DFT results

r2SCAN meta-GGA gives SrV2P4O14 (space group P-1) a maximum spin magnetic moment on a single atom of 1.876 μ_B. DFT (PBEsol) gives a neutral Co vacancy (site 1 of 2) in RhCo3Al4 (space group P4/mmm) (32-atom cell) a maximum spin magnetic moment on a single atom of 0.186 μ_B. HSE06 hybrid DFT gives the (101) facet of BaGd2PdO5 (space group P4/mbm, no. 127) (4.4 Å thin film) a maximum spin magnetic moment on a single atom of 6.922 μ_B. DFT-LDA gives the (100) facet of CsCaMnCl6 (space group C2, no. 5) (6.9 Å thin film) a maximum spin magnetic moment on a single atom of 3.675 μ_B. HSE06 hybrid DFT predicts that the (010) facet of MnCoB2 (space group Pmc2_1, no. 26) (7.9 Å thin film) has a maximum spin magnetic moment on a single atom of 3.894 μ_B. BLYP predicts that alpha-PbCl2-type manganese(II) fluoride (remark: not the ground state) has a maximum spin magnetic moment on a single atom of 4.636 μ_B. Measurements on MnF2 (rutile, P42/mnm) find an ordered moment of 5 μB (for Mn). r2SCAN+rVV10 gives Mg23MnB8N24 (space group I4mm) a maximum spin magnetic moment on a single atom of 3.922 μ_B. DFT (PBEsol) predicts that the (10-10) surface of CsVMo2O8 (space group P-3m1) (14.7 Å film) has a maximum spin magnetic moment on a single atom of 1.272 μ_B. HSE06 hybrid DFT gives the (100) facet of CuNiO2 (space group C2/m, no. 12) (12.1 Å thin film) (remark: doubtful) a maximum spin magnetic moment on a single atom of 1.661 μ_B. r2SCAN+rVV10 gives the (001) surface of ScVO3 (space group Pnma) (5.0 Å film) (remark: doubtful: the result may have an error that comes from the set-up or the analysis) a maximum spin magnetic moment on a single atom of 1.494 μ_B. HSE06 hybrid DFT gives B2 ScCo a maximum spin magnetic moment on a single atom of 1.259 μ_B. DFT (PBEsol) predicts that the (110) facet of cubic cesium silver iron chloride (10.7 Å thin film) (remark: not the ground state) has a maximum spin magnetic moment on a single atom of 3.789 μ_B.